Bi2TeSe (R-3m) by PET-OMat-S (machine-learned potential) => formation energy per atom -0.12 eV per atom
HfTiGeSi3 (C2) by r²SCAN (remark: doubtful: it includes the strain energy of another functional's geometry) => formation energy per atom -0.43 eV per atom
K2NaAlP2 (Ibam) by PET-OMat-S (machine-learned potential) => formation energy per atom -0.56 eV per atom
ZrHfSe3Te (P21/m, No. 11) by PBE+D3(BJ) => formation energy per atom -1.21 eV per atom